| Compound | Case | Method | Remark | Activation energy for molecular desorption from the Arrhenius equation at 250 °C [eV] | log10 of the desorption prefactor of the molecularly adsorbed species in s⁻¹ at 250 °C | log10[k_des,mol (s⁻¹)] at 150 °C | log10[k_des,mol (s⁻¹)] at 250 °C |
|---|---|---|---|---|---|---|---|
| amorphous HfO2 surface with an OH density of 6.7 nm⁻² | tetrakis(dimethylamido)hafnium adsorbed on a full inhibitor layer of dichlorodimethylsilane (bound by SiMe2Cl2 + H* → SiC2H6Cl* + HCl; 3.3 per nm²), 1.19 nm² cell | transition-state theory on r2SCAN+rVV10 | not checked against measurements; one patch of a glass that a learned potential made; with estimated vibrations | 0.63 | 19.1 | 11.6 | 13.0 |